a free-standing (111) film of 5 cation layers cut from cubic P-43m ZrO2, at +3% biaxial strain, bare, held to its symmetry by r²SCAN+rVV10 (remark: this method missed its lab check; keeps its phase only while its symmetry is held) → change from the bulk in the spacing between cation layers 1 and 2 (counted from the polarization's positive face) -1.4 %, change from the bulk in the spacing between cation layers 2 and 3 (counted from the polarization's positive face) 0.2 %, change from the bulk in the spacing between cation layers 3 and 4 (counted from the polarization's positive face) 0.1 %, change from the bulk in the spacing between cation layers 4 and 5 (counted from the polarization's positive face) -1.4 %
freestanding (001)-oriented Hf0.5Zr0.5O2 thin film 6 cation layers thick, cut from the ferroelectric orthorhombic Pca2_1 phase, each surface takes up 4 H2O per 26 Å² cell, polar direction c, Hf and Zr ordered in alternate layers, face polarities refer to the film as cut by r²SCAN+rVV10 (remark: not checked against measurements; the film left that phase as it relaxed, and what it became depends on the search) → change from the bulk in the spacing between cation layers 1 and 2 (counted from the polarization's positive face) 9.6 %, change from the bulk in the spacing between cation layers 2 and 3 (counted from the polarization's positive face) -7.3 %, change from the bulk in the spacing between cation layers 3 and 4 (counted from the polarization's positive face) 10.9 %, change from the bulk in the spacing between cation layers 4 and 5 (counted from the polarization's positive face) -7.3 %, change from the bulk in the spacing between cation layers 5 and 6 (counted from the polarization's positive face) 9.6 %